{"compound": "ordered In0.5Ga0.5P0.5Sb0.5 (11-20) surface", "space_group": "No. 156", "system": "8.5 Å thick", "method": "r²SCAN", "remark": "doubtful: it includes the strain energy of another functional's geometry", "specific surface energy [J/m2]": 0.2}
{"compound": "B2 IrAl", "space_group": "Pm-3m", "system": "(110) surface, 8.4 Å film", "method": "GGA-PBE", "near-Fermi-level density of states (DOS, window half-width ≈ 0.2 eV) [states/eV per atom]": 0.403}
{"compound": "PtNiSn2 (0 1 0) surface", "space_group": "No. 58", "system": "7.1 Å thick", "method": "GGA-PBE", "average nearest-neighbour interatomic distance [Å]": 2.615, "slab thickness d between the centres of the outermost atoms [Å]": 5.427, "shortest interatomic distance [Å]": 2.610}
{"compound": "SrH2", "system": "(001) slab, approximately 14 Å thick", "method": "HSE", "CBM depth below vacuum [eV]": 1.0}
{"compound": "TiTa3C3", "space_group": "R3m", "system": "(11-20) surface, 6.1 Å film", "method": "PET-MAD-S 1.6 (machine-learned potential)", "specific surface energy [J/m2]": 3.7}
{"compound": "As2Se3", "space_group": "No. 12", "system": "2D slab, 2 layers thick", "method": "DFT-LDA", "VBM depth below vacuum [eV]": 5.4}
{"compound": "NiRu", "space_group": "P4/mmm", "method": "r²SCAN", "near-Fermi-level density of states (DOS, window half-width ≈ 0.4 eV) [states/eV per atom]": 1.250}
{"compound": "rocksalt SnTe (0 0 1) surface", "space_group": "No. 225", "system": "15.7 Å thick", "lab value": "bulk SnTe (rock-salt, Fm-3m): band gap = 0.3 eV (0 K, direct)", "method": "HSEsol", "calculated minimum direct band gap [eV]": 0.496}
{"compound": "ordered Sr1.5Ca1.5AuZn", "space_group": "No. 38", "method": "PET-OMAD-S (machine-learned potential)", "mean atomic volume [Å³ per atom]": 29}
{"compound": "tetragonal ZrO2", "system": "F_O center, 1-in-16 replacement", "method": "GGA-PBEsol", "substitution energy E_sub [eV]": 1.6}
{"compound": "ordered SnGe2PbSe0.5S3.5", "space_group": "No. 8", "method": "optB86b-vdW", "calculated VBM–CBM gap [eV]": 1.0}
{"compound": "RbFe2As2 (1 0 1) surface", "space_group": "No. 139", "system": "3.6 Å thick", "method": "GGA-PBEsol", "near-Fermi-level density of states (DOS, window half-width ≈ 0.2 eV) [states/eV per atom]": 0.648, "maximum spin magnetic moment on a single atom [Bohr magnetons]": 2.111}
{"compound": "Hf3SnSe2S6", "system": "Se_S⁰ center (next to 2 Hf and 1 Sn) in a sheet, supercell size: 36 atoms", "method": "HSE", "CBM depth below vacuum [eV]": 6.0}
{"compound": "CsCl-type SrCd", "method": "GGA-PBEsol", "formation energy per atom [eV atom⁻¹]": -0.3}
{"compound": "ordered SnS0.5Se1.5", "system": "2D slab", "method": "HSE03", "remark": "doubtful", "CBM depth below vacuum [eV]": 5.2}
{"compound": "hcp Ag", "space_group": "P63/mmc", "system": "(0001) surface, 9.4 Å film", "method": "GGA-PBEsol", "average nearest-neighbour interatomic distance [Å]": 2.849, "slab thickness d between the centres of the outermost atoms [Å]": 7.020, "shortest interatomic distance [Å]": 2.849}